| crystal | symmetry | case | method | remark | result | measured |
|---|---|---|---|---|---|---|
| trititanium aluminide | No. 194 | - | PET-MAD-S 1.6 (machine-learned potential) | - | ΔE$_f$ -0.3 eV/atom | formation enthalpy -23.5 kcal/mol (298 K) |
| ZnCdSeTe | No. 156 | periodic 1/1 multilayer | PET-OMat-S (machine-learned potential) | - | ΔE$_f$ -0.6 eV/atom | - |
| Ga3AlSb2As2 | Amm2 | 1 + 1 superlattice | DFT (r2SCAN) | - | ΔE$_f$ -0.3 eV/atom | - |
| Hf$_2$Br$_3$Cl$_3$ | No. 189 | - | PBE+D3(BJ) | doubtful | density of electronic states g(E) within roughly 0.4 eV on either side of the Fermi level 0.287 states/eV per atom | - |